{"formula": "CsHgScTe3", "sg": "Cmcm", "xc": "r2SCAN+rVV10", "magnetic moment per atom [μ_B/atom]": 0.0}
{"formula": "Y₄GeTe₃", "sg": "Cmmm", "case": "(010) surface plane", "xc": "r2SCAN+rVV10", "surface energy per unit area [J/m2]": 0.7}
{"formula": "KAg2AsO4", "sg": "I-42m", "xc": "HSE06", "calculated Eg^dir [eV]": 2.77}
{"formula": "NbSr₂N₃", "sg": "C2/c", "xc": "r2SCAN+rVV10", "formation energy from the elements [eV per atom]": -1.3}
{"formula": "Sc₃YO₆", "sg": "P2₁/m", "xc": "Boltzmann equation in the hybrid HSE06", "ratio of coherences' conductivity κC to total lattice thermal conductivity at 300 K (Boltzmann equation, HSE06) [%]": 11.00, "κL,max/κL,min (HSE06, 300 K)": 1.92, "HSE06 lattice thermal conductivity along the least conductive direction at 300 K [W m⁻¹ K⁻¹]": 4.56, "average frequency-normalised phonon broadening at 300 K at the HSE06 level [%]": 1.9, "average κL at 300 K (HSE06, BTE) [W m⁻¹ K⁻¹]": 6.34}
{"formula": "SnIn₃O₆", "sg": "R3̄", "xc": "r²SCAN", "phonon mean free path at 50% cumulative lattice thermal conductivity at 300 K (BTE, r2SCAN) [nm]": 52.7, "four-phonon contribution to the total scattering rate of heat-carrying phonons at 300 K (BTE, r2SCAN) [%]": 5.4, "increase in κL from natural abundance to isotopically pure at 300 K in r2SCAN [%]": 0.13}
{"formula": "Zn₃Sc₂", "sg": "Cmcm", "xc": "r²SCAN", "Fermi velocity (RMS average) [10⁵ m/s]": 4.15, "Drude plasma frequency for E ∥ a [eV]": 5.32, "intraband plasma frequency for b-axis polarisation [eV]": 1.65, "ωp,c [eV]": 3.49}
{"formula": "CaCu2O3", "sg": "Pmmn", "xc": "Boltzmann equation in r2SCAN+U", "relative contribution of phonon coherences to the lattice thermal conductivity at 300 K (BTE, r2SCAN+U) [%]": 4.27, "mode-averaged phonon linewidth normalized by frequency at 300 K in r2SCAN with a Hubbard U correction [%]": 2.3}
{"formula": "BaTaS3", "sg": "P63/mmc", "case": "(11-20) surface", "xc": "r²SCAN", "surface energy per unit area [J/m2]": 0.4}
{"formula": "Pr3Cu4Si4", "sg": "Immm", "xc": "r²SCAN", "average volume per atom [Å3/atom]": 18}
{"formula": "Fe2P2O7", "sg": "P21/c", "xc": "r2SCAN+U", "D_calc [g/cm³]": 3.81, "E_hull (compound itself excluded from the hull) [meV per atom]": -18}
{"formula": "Y₃GeTe₂", "sg": "Immm", "case": "(001) surface plane", "xc": "r2SCAN+rVV10", "surface energy per unit area [J/m2]": 0.8}
{"formula": "Na₆Ge₂S₇", "sg": "C2/c", "xc": "HSE06", "HSE06 hole complexity factor": 1.7, "smallest principal hole effective mass (HSE06) [m_e]": 3.27, "mh* in the heaviest direction (HSE06) [m_e]": 13.64, "smallest HSE06 direct gap between the top two valence bands near the band edge [eV]": 0.00, "assured Nv*K* for holes (HSE06)": 1.3, "assured DOS mass md* for holes from HSE06 [m_e]": 4.51}
{"formula": "BaSbF₅", "sg": "Pbcm", "case": "window: 120 400", "xc": "r2SCAN+rVV10", "remark": "with a line 81% as strong at 399 cm⁻¹", "Raman shift of the strongest line from 120 to 400 cm⁻¹ [1/cm]": 374}
{"formula": "Ga₂Sc₄O", "sg": "I4/mmm", "xc": "HSE06", "calculated bandgap [eV]": 0.0}
{"formula": "ZnCdS₂", "sg": "P4̄m2", "xc": "r²SCAN", "κph,a (300 K, r2SCAN BTE) [W m⁻¹ K⁻¹]": 14.39, "phonon thermal conductivity along b at 300 K from r²SCAN Boltzmann transport calculations [W m⁻¹ K⁻¹]": 14.39, "c-axis κ_lat at 300 K from first-principles Boltzmann transport (r²SCAN) [W m⁻¹ K⁻¹]": 13.32, "phonon mean free path at 50% cumulative lattice thermal conductivity at 300 K (BTE, r2SCAN) [nm]": 168.6, "r2SCAN-BTE orientationally averaged lattice thermal conductivity at 300 K in the isotopically pure limit [W m⁻¹ K⁻¹]": 14.95, "r2SCAN four-phonon scattering fraction for heat-carrying modes at 300 K [%]": 22.8}
{"formula": "AlGd₃O", "sg": "P4/mbm", "case": "(210) surface plane", "xc": "r²SCAN", "surface energy per unit area [J/m2]": 1.1}
{"formula": "Mg3MnO4", "sg": "I4/mmm", "case": "(100) surface", "xc": "r2SCAN+U", "valence band maximum below the vacuum level [eV]": 3.6}
{"formula": "ZrY₃N₄", "sg": "Cmmm", "xc": "phonons alone in r2SCAN, at 300 K", "r2SCAN electron mean free path at 300 K [nm]": 12.2}
{"formula": "Sn₉Mg₂O₁₃", "sg": "C2/m", "xc": "r²SCAN", "lowest plasma energy ħω_p over all polarisations [eV]": 0.09, "middle principal plasma frequency normalised by the highest": 0.05, "fraction of incident solar radiation absorbed by a flat surface [%]": 66, "T_vis (daylight, 10 nm thick film) [%]": 84, "Q_LSP (−ε′/ε″) at 633 nm": 0.00, "reflectance (633 nm) [%]": 36}
{"formula": "Gd2Mo4O15", "sg": "P-1", "xc": "r2SCAN+U with independent particles and r2SCAN+U's gap, at long wavelengths", "static birefringence Δn (IPA)": 0.065, "index of refraction n(λ → ∞) at the independent-particle level": 2.15}
{"formula": "Al₄Y₄O₁₁", "sg": "P1", "xc": "Boltzmann equation in r2SCAN", "fractional contribution of intermode tunnelling to κph at T = 300 K from the phonon Boltzmann equation in r2SCAN [%]": 7.34, "κL anisotropy (max/min) at 300 K from the r²SCAN phonon BTE": 1.41, "lattice thermal conductivity along the least conductive direction at 300 K (BTE, r2SCAN) [W m⁻¹ K⁻¹]": 7.39, "average relative linewidth ⟨Γ/ω⟩ at 300 K from the r2SCAN phonon Boltzmann equation [%]": 1.70, "r²SCAN-calculated mean κph at 300 K [W m⁻¹ K⁻¹]": 9.09}
{"formula": "Sn₂HfO₄", "sg": "P4₂/mbc", "xc": "r2SCAN+rVV10", "D_calc [g/cm³]": 6.73, "E_hull (compound itself excluded from the hull) [meV per atom]": 98, "cohesive energy of the solid [eV per atom]": 5.97}
{"formula": "Bi₃Ba", "sg": "Pm3̄m", "case": "(311) surface plane", "xc": "r2SCAN+rVV10", "electron work function [eV]": 3.3}